Calculated properties

AlNbO6Sr2 (space group P4/mmm) by r²SCAN (remark: doubtful) → hole mass (harmonic mean over directions) 1.265 m_e
Zr2As3PS12 (space group Pm), +2.25% shear strain between [001] and [010] by GGA-PBE → hole mass (harmonic mean over directions) 0.907 m_e, energy relative to the unstrained cell 0.243 meV/atom, shear stress 0.124 GPa
berlinite AlO4P, at 10 GPa by GGA-PBE (remark: doubtful) → hole mass (harmonic mean over directions) 4.622 m_e
Al2GaInSe6 (space group Cm), +2.4% equibiaxial strain in (001) by GLLB-SC (remark: doubtful) → hole mass (harmonic mean over directions) 0.828 m_e
GaO3Y (space group R32) by GGA-PBE (remark: doubtful) → hole mass (harmonic mean over directions) 2.018 m_e
In2N4ScY (space group Fmmm), ε_[010] = +3%, uniaxial by GLLB-SC → hole mass (harmonic mean over directions) 0.532 m_e
ordered W0.5Mo0.5O3 (space group P2_1/m) by rev-vdW-DF2 → hole mass (harmonic mean over directions) 1.721 m_e
CoSiV (space group F-43m), -3% equibiaxial strain in (001), other strain components zero by GGA-PBEsol → hole mass (harmonic mean over directions) 0.613 m_e, energy relative to the unstrained cell 38.47 meV/atom, mean in-plane stress, positive in tension -17.00 GPa
ordered Ga0.5Al0.5As (space group Cm), +2% equibiaxial strain in (001), other strain components zero by GGA-PBEsol → hole mass (harmonic mean over directions) 0.145 m_e, energy relative to the unstrained cell 9.117 meV/atom, mean in-plane stress, positive in tension 3.067 GPa
Cu2Se (space group Pn-3m), at 3 GPa by GGA-PBE (remark: doubtful) → hole mass (harmonic mean over directions) 0.724 m_e [measured: Cu2Se (phase not stated) at ambient pressure: hole mass 0.5 m_e (300 K, approximate)]
β-BiI (space group C2/m), +1.5% uniaxial strain along [100], other dimensions held by r2SCAN+D3(BJ) → hole mass (harmonic mean over directions) 0.730 m_e
ordered AlP0.5Sb0.5 (space group P3m1) by r²SCAN → hole mass (harmonic mean over directions) 0.281 m_e
Cl2NbS2 (space group C2/m), ε_[001] = -3.6%, uniaxial by r²SCAN → hole mass (harmonic mean over directions) 1.942 m_e
C6HfSi3Zr2 (space group P31m) by RPBE (remark: doubtful) → hole mass (harmonic mean over directions) 0.375 m_e
rutile (O2Ti), [110]–[001] shear strain: +3.6% by GFN1-xTB (tight binding) → hole mass (harmonic mean over directions) 0.857 m_e, energy relative to the unstrained cell 3.848 meV/atom, shear stress 3.704 GPa [measured: unstrained O2Ti (anatase, I41/amd): hole mass 0.8 m_e]
LuO7ScSi2 (space group C2), [010]–[001] shear strain: +1.8% by WC → hole mass (harmonic mean over directions) 3.073 m_e
CrMoO6 (space group Amm2), -1.5% equibiaxial strain in (001) by LAK → hole mass (harmonic mean over directions) 1.542 m_e
ordered Mg0.5Zn0.5O (space group C2/m), ε_[100] = -3.6%, uniaxial by DFT-LDA (remark: doubtful) → hole mass (harmonic mean over directions) 0.929 m_e
BiBr (space group C2/m), on the lattice of BiI by rev-vdW-DF2 → hole mass (harmonic mean over directions) 0.598 m_e
ordered Ge0.75Si0.25O2 (space group P2), +1% equibiaxial strain in (001) by r²SCAN (remark: doubtful) → hole mass (harmonic mean over directions) 1.063 m_e
O2TeY2 (space group I4/mmm), +2% equibiaxial strain in (001) by revPBE → hole mass (harmonic mean over directions) 0.440 m_e
SnSi2GeO8 (space group P-1) by mBJ → hole mass (harmonic mean over directions) 1.647 m_e
HfZrTiSiO8 (space group P2), +1% biaxial strain in the (100) plane by GGA-PBEsol (remark: doubtful) → hole mass (harmonic mean over directions) 3.063 m_e
Se5Te (space group C2) by PBE+D3(BJ) → hole mass (harmonic mean over directions) 0.190 m_e